First-principles data

Ru3CoNiAl5 (P4mm) by MACE-MPA-0 (machine-learned potential) → elastic constant C44 109.2 GPa, Poisson's ratio (Hill average) 0.246, longitudinal speed of sound in a polycrystal 6.802 km/s, transverse speed of sound in a polycrystal 3.948 km/s, elastic Debye temperature 555.5 K
BaNi3Ga2 (P-1) by r2SCAN → density of states within about 0.4 eV of the Fermi level 0.652 states/eV per atom
SnW2MoS8 (Pmm2), substitutional I on the S site (next to 1 Mo and 2 W), substitution level 1/16 by BEEF-vdW → density of states within about 0.4 eV of the Fermi level 0.278 states/eV per atom
ScAgP2Se6 (P-31c), nanosheet, 1 ML by r2SCAN+D3(BJ) → calculated smallest direct gap 1.976 eV
Ta3NbTi2C6 (P3m1), neutral vacant Ta site (site 1 of 3), 48-site supercell by HSE06 → density of states within about 0.4 eV of the Fermi level 0.220 states/eV per atom
Ca3Ir4Sn4 (I-42m) by PBEsol → lattice constant a 7.975 Å, lattice constant c 7.960 Å
TaCo2 (Fd-3m), Mn substituting for Ta, 25% Mn by PBEsol → lattice constant a 6.589 Å, mean distance from the doped site to its 16 nearest neighbours 2.746 Å, change in volume per atom -2.405 %
TiAu2Zn2 (Cmcm) by r2SCAN+SOC → energy of formation -0.32 eV/atom
La3SnO2 (I4/mmm), neutral interstitial C, 30-site supercell by PBEsol → density of states within about 0.4 eV of the Fermi level 0.368 states/eV per atom
BaPtIrGe2 (I-4m2), neutral native Ir interstitial, 25-site supercell by HSE06 → density of states within about 0.4 eV of the Fermi level 0.261 states/eV per atom
Mn3Ni (P63/mmc) by PET-OMat-S (machine-learned potential) → volume 10.7 Å³/atom
Hf3C2N (P-3m1) by HSE06 → density of states within about 0.2 eV of the Fermi level 0.128 states/eV per atom
BaIrPtS5O (P1) by LDA (remark: doubtful: it includes the strain energy of another functional's geometry) → energy of formation -0.92 eV/atom
InGaN2 (Pc), neutral interstitial H, 32-atom simulation cell, with respect to the elemental phases by PET-OMat-S+D3(BJ) (machine-learned potential) → defect formation energy 0.83 eV
Li3TaO4 (P2/c), substitutional Zn on the Li site (site 3 of 3), substitution level 1/12 by MACE-MPA-0+D3(BJ) (machine-learned potential) → substitution energy 3.28 eV
Ga5Al3Se4S4 (P3m1) by HSE06+D3(BJ) → calculated widest gap near the Fermi level 1.658 eV, calculated gap between filled and empty levels 1.658 eV
Ta2CrS5Se (Cm) by OFR2 → net moment 0.22 μB/atom
BiCrS3 (P-1), substitutional Pb on the Bi site, substitution level 1/6 by LDA (remark: doubtful: the moment doesn't fit the electron count, so bands are partly filled on this k-mesh) → net spin moment of the cell 17.17 μB, largest spin moment on one atom 2.886 μB
Zr2Nb3Fe (R-3m), substitutional Mo on the Fe site, substitution level 1/4 by r2SCAN+rVV10 → substitution energy -0.35 eV
Cd4ZnTe5 (Cm), (010) face, 9.0 Å thick film by PBEsol → electron affinity 3.77 eV
ScHfMo4 (F-43m), Ta substituting for Mo, 1 in 16 by r2SCAN+SOC → density of states within about 0.4 eV of the Fermi level 0.843 states/eV per atom
Sr2NiO3Cl (P4/nmm), (100) surface, 7.6 Å film by HISS → net moment 0.14 μB/atom
BaIrSbO6 (P312), (11-20) face, 8.0 Å thick film by r2SCAN → ionization energy 5.47 eV
Ga4Al3As7 (Imm2), neutral native Al interstitial, 28-site supercell by LDA → calculated gap between filled and empty levels 0.000 eV